formula	space group	system	theory	remark	result
wurtzite GaN	P63mc	Mn on Ga's site next to O on N's site, charge 0, spin 5/2, about Cs symmetry, nucleus: O with 3 Ga at 1.97 to 1.98 Å and 1 Mn at 2.16 Å, part of the defect, 2.16 Å from the atom with the most spin	HSE06	-	isotropic ¹⁷O hyperfine coupling a -7.21 MHz; axial ¹⁷O hyperfine coupling b (A∥ = a + 2b) -0.87 MHz; quadrupole coupling eQVzz/h of ¹⁷O 2.99 MHz; field-gradient asymmetry η 0.02; net spin on the atom (in its Voronoi cell) 0.067 electrons; net s spin on the atom (in its PAW sphere) 0.004 electrons
cubic Y2O3	Ia-3	N on O's site next to a vacancy of Y, charge +1, spin 1/2, on the Y site with 6 O at a mean 2.28 Å, about C1 symmetry, nucleus: O with 4 Y at 2.23 to 2.33 Å, 3.14 Å from the atom with the most spin	HSE06	-	isotropic ¹⁷O hyperfine coupling a -1.93 MHz; axial ¹⁷O hyperfine coupling b (A∥ = a + 2b) -1.13 MHz; quadrupole coupling eQVzz/h of ¹⁷O -0.62 MHz; field-gradient asymmetry η 0.63; net spin on the atom (in its Voronoi cell) 0.007 electrons; net p spin on the atom (in its PAW sphere) 0.004 electrons
hexagonal La2O3	P-3m1	Fe on La's site, charge +3, spin 2, about C1 symmetry, nucleus: O with 1 Fe at 1.71 Å and 3 La at 2.47 to 2.50 Å, 1.71 Å from the atom with the most spin	HSE06	this charge is never the stable one; a lower, rearranged state exists	isotropic ¹⁷O hyperfine coupling a -5.92 MHz; axial ¹⁷O hyperfine coupling b (A∥ = a + 2b) 7.40 MHz; quadrupole coupling eQVzz/h of ¹⁷O -9.17 MHz; field-gradient asymmetry η 0.15; net spin on the atom (in its Voronoi cell) 0.003 electrons; net s spin on the atom (in its PAW sphere) 0.002 electrons
c-In<sub>2</sub>O<sub>3</sub>	-	substitutional Tc on the In site, charge +3, spin 1/2, on the In site with 6 O at a mean 2.19 Å, about C2 symmetry, nucleus: O with 1 Tc at 1.78 Å and 1 In at 2.40 Å, 1.78 Å from the atom with the most spin, mean of 2 alike	PBEsol on HSE06 geometries	-	isotropic ¹⁷O hyperfine coupling a 0.14 MHz; axial ¹⁷O hyperfine coupling b (A∥ = a + 2b) -4.19 MHz; net spin on the atom (in its Voronoi cell) 0.006 electrons
HfSiO4	I41/amd	N on O's site next to Ti on Hf's site, charge 0, spin 1/2, about Cs symmetry, nucleus: O with 1 Si at 1.63 Å and 2 Hf at 2.11 to 2.28 Å, 2.86 Å from the atom with the most spin, mean of 2 alike	r2SCAN on HSE06 geometries	in a test radical the isotropic part was over 25% off the all-electron value	isotropic ¹⁷O hyperfine coupling a -7.14 MHz; axial ¹⁷O hyperfine coupling b (A∥ = a + 2b) -3.58 MHz
baddeleyite (ZrO<sub>2</sub>)	-	complex formed by substitutional Ga on the Zr site and substitutional Nb on the Zr site, charge +1, spin 1/2, about C1 symmetry, nucleus: O with 3 Zr at 2.04 to 2.18 Å, 2.94 Å from the atom with the most spin	PBEsol on HSE06 geometries	a lower, rearranged state exists	isotropic ¹⁷O hyperfine coupling a -2.40 MHz; axial ¹⁷O hyperfine coupling b (A∥ = a + 2b) -6.71 MHz; quadrupole coupling eQVzz/h of ¹⁷O -0.99 MHz; net spin on the atom (in its Voronoi cell) 0.042 electrons
ordered Hf<sub>0.5</sub>Zr<sub>0.5</sub>O<sub>2</sub>	Pc	complex formed by substitutional Mg on the Hf site and substitutional W on the Hf site, polar orthorhombic phase, Hf and Zr in alternate (001) planes, charge -1, spin 1/2, about C1 symmetry, nucleus: O with 1 W at 1.95 Å, 1 Zr at 2.21 Å and 1 Hf at 2.24 Å, 1.95 Å from the atom with the most spin	DD-PBE0 on HSE06 geometries	-	isotropic ¹⁷O hyperfine coupling a 0.23 MHz; axial ¹⁷O hyperfine coupling b (A∥ = a + 2b) -8.92 MHz; quadrupole coupling eQVzz/h of ¹⁷O 3.78 MHz; net spin on the atom (in its Voronoi cell) 0.060 electrons
periclase (MgO)	-	substitutional Fe on the Mg site, charge -1, spin 3/2, about D2h symmetry, nucleus: O with 5 Mg at 2.01 to 2.09 Å and 1 Fe at 2.22 Å, 2.22 Å from the atom with the most spin, mean of 2 alike	DD-PBE0 on HSE06 geometries	-	isotropic ¹⁷O hyperfine coupling a -10.0 MHz; axial ¹⁷O hyperfine coupling b (A∥ = a + 2b) -1.38 MHz; quadrupole coupling eQVzz/h of ¹⁷O 0.38 MHz; net spin on the atom (in its Voronoi cell) 0.027 electrons
argutite (GeO<sub>2</sub>)	-	complex formed by substitutional Al on the Ge site and substitutional Al on the Ge site, charge 0, spin 1, about Cs symmetry, nucleus: O with 2 Ge at 1.85 to 1.89 Å and 1 Al at 1.89 Å, 2.67 Å from the atom with the most spin, mean of 2 alike	HSE06	-	isotropic ¹⁷O hyperfine coupling a -1.83 MHz; axial ¹⁷O hyperfine coupling b (A∥ = a + 2b) -2.55 MHz; quadrupole coupling eQVzz/h of ¹⁷O 6.09 MHz; field-gradient asymmetry η 0.79; net spin on the atom (in its Voronoi cell) 0.034 electrons; net s spin on the atom (in its PAW sphere) 0.001 electrons
β-Ga2O3	C2/m	Li on Ga's site, charge 0, spin 1, on the Ga site with 4 O at a mean 1.84 Å, about C1 symmetry, nucleus: O with 2 Ga at 1.89 to 2.01 Å and 1 Li at 1.94 Å, 2.98 Å from the atom with the most spin	r2SCAN on HSE06 geometries	in a test radical the isotropic part was over 25% off the all-electron value	isotropic ¹⁷O hyperfine coupling a -50.9 MHz; axial ¹⁷O hyperfine coupling b (A∥ = a + 2b) -58.1 MHz
alpha-Al<sub>2</sub>O<sub>3</sub>	R-3c	Ag interstitial, charge 0, spin 1/2, about C3 symmetry, nucleus: O with 4 Al at 1.78 to 2.10 Å, 1.78 Å from the atom with the most spin, mean of 3 alike	DD-PBE0 on HSE06 geometries	this charge is never the stable one	isotropic ¹⁷O hyperfine coupling a -32.6 MHz; axial ¹⁷O hyperfine coupling b (A∥ = a + 2b) -3.30 MHz; quadrupole coupling eQVzz/h of ¹⁷O 2.88 MHz; net spin on the atom (in its Voronoi cell) 0.021 electrons
α-quartz SiO<sub>2</sub>	P3<sub>2</sub>21	complex formed by substitutional S on the O site and substitutional Sn on the Si site, charge -1, spin 1/2, about C1 symmetry, nucleus: O with 1 Si at 1.59 Å and 1 Sn at 2.01 Å, 2.01 Å from the atom with the most spin	r2SCAN on HSE06 geometries	in a test radical the isotropic part was over 25% off the all-electron value	isotropic ¹⁷O hyperfine coupling a -115 MHz; axial ¹⁷O hyperfine coupling b (A∥ = a + 2b) -25.0 MHz
baddeleyite-type HfO<sub>2</sub>	-	complex formed by substitutional In on the Hf site and substitutional Ti on the Hf site, charge 0, spin 1/2, about C1 symmetry, nucleus: O with 1 Ti at 2.05 Å, 1 Hf at 2.21 Å and 1 In at 2.34 Å, with the most spin	HSE06	a lower, rearranged state exists	isotropic ¹⁷O hyperfine coupling a -47.2 MHz; axial ¹⁷O hyperfine coupling b (A∥ = a + 2b) -126 MHz; quadrupole coupling eQVzz/h of ¹⁷O -14.3 MHz; field-gradient asymmetry η 0.34; net spin on the atom (in its Voronoi cell) 0.858 electrons; net s spin on the atom (in its PAW sphere) 0.012 electrons
rutile TiO<sub>2</sub>	P4<sub>2</sub>/mnm	substitutional Ir on the Ti site, charge 0, spin 1/2, about C2h symmetry, nucleus: O with 3 Ti at 1.94 to 1.98 Å, 4.57 Å from the atom with the most spin, mean of 4 alike	r2SCAN on HSE06 geometries	in a test radical the isotropic part was over 25% off the all-electron value	isotropic ¹⁷O hyperfine coupling a -0.42 MHz; axial ¹⁷O hyperfine coupling b (A∥ = a + 2b) -0.60 MHz
zircon (ZrSiO<sub>4</sub>)	-	substitutional P on the Si site, charge -2, spin 1/2, about C1 symmetry, nucleus: O with 1 P at 1.66 Å and 2 Zr at 2.10 to 2.22 Å, 1.66 Å from the atom with the most spin	r2SCAN on HSE06 geometries	this charge is never the stable one; in a test radical the isotropic part was over 25% off the all-electron value	isotropic ¹⁷O hyperfine coupling a -59.4 MHz; axial ¹⁷O hyperfine coupling b (A∥ = a + 2b) -14.4 MHz
InGaZnO<sub>4</sub>	P2/m	oxygen divacancy, Ga and Zn ordered in rows, charge +1, spin 1/2, on the O site with 3 In and 1 Zn at a mean 2.12 Å and the O site with 3 In and 1 Zn at a mean 2.12 Å, about C2h symmetry, nucleus: O with 1 Ga at 1.95 Å and 3 In at 2.18 to 2.26 Å, 2.18 Å from the atom with the most spin, mean of 4 alike	DD-PBE0 on HSE06 geometries	this charge is never the stable one	isotropic ¹⁷O hyperfine coupling a -21.1 MHz; axial ¹⁷O hyperfine coupling b (A∥ = a + 2b) -4.63 MHz; quadrupole coupling eQVzz/h of ¹⁷O -1.64 MHz; net spin on the atom (in its Voronoi cell) 0.026 electrons